Calculated properties

1. Bi2Pt (Fm-3m): DFT (LDA) (remark: doubtful) mean carrier speed at the Fermi energy 8.006 10⁵ m/s